Computed values

CuAu-ordered In₀.₅Al₀.₅As (space group P4̄m2, no. 115), Va_As defect, in the growth that favours it most by r²SCAN+rVV10 with HSE06 band edges (remark: further charges may be stable) -> formation energy for E_F in the middle of the band gap 2.37 eV
Ag2CuPS4 (space group I-4), Ag vacancy, site 2c at 0 0.5 0.25, in the growth that favours it most by r²SCAN with HSE06 band edges -> formation energy for E_F in the middle of the band gap -0.44 eV
zincblende carborundum, Fe_Si defect, in the growth that favours it most by r²SCAN with HSE06 band edges -> formation energy for E_F in the middle of the band gap 3.25 eV
BaCu2O2 (space group I41/amd), Cl on O's site, in the growth that favours it most by r²SCAN with HSE06 band edges -> formation energy for E_F in the middle of the band gap 2.71 eV